First-principles data

diamond cubic Si (Fd-3m), Au on Si's site next to B on Si's site, charge +1, C3v symmetry, local vibrational mode: the only one, 2-fold degenerate
functional: RPBE at r2SCAN's lattice
vibrational wavenumber in the harmonic approximation using a cell with 64 sites and a single k point: 637 cm-1